First-principles data

HSE06 + one-dimensional multiphonon theory predicts that As on Si's site next to Sb on Si's site in diamond cubic Si (space group Fd-3m) (net spin 1 μB at charge +1 and 0 μB at charge 0) (remark: it has rearranged away from the named sites; the pair isn't bound at some charges; one vibration describes it poorly; from an extrapolated curve; near or past the s-wave limit, so it only shows fast capture; such values missed their lab check badly, and real capture can be far faster) has an electron-capture cross section of the +1 charge state at room temperature, direct multiphonon process of 3.8e-12 cm², an electron-capture cross section of the +1 charge state at 150 K, direct multiphonon process of 1e-11 cm², an electron-capture cross section of the +1 charge state at 450 K, direct multiphonon process of 2.1e-12 cm², a direct multiphonon rate coefficient for electron capture at room temperature into the defect with initial charge q = +1 of 7.9e-05 cm³/s and an apparent activation energy for thermally activated electron capture, from σn(T) near 300 K, capture at charge +1 of -0.04 eV.
HISS + one-dimensional multiphonon theory with HSE06 coupling gives substitutional nitrogen on the oxygen site (N_{O}) in anatase titanium(IV) oxide (space group I41/amd, no. 141) (N↑ − N↓ equivalent to 0 μB at q = +7 and 1 μB at q = +6) (remark: it has rearranged away from the named sites; the same atoms are lower as another defect; one charge is never the lowest (negative U); an unsure charge correction; other routes probably dominate; such values missed their lab check badly, and real capture can be far faster) an electron-capture cross section of the +7 charge state at room temperature, direct multiphonon process of 3.3e-15 cm².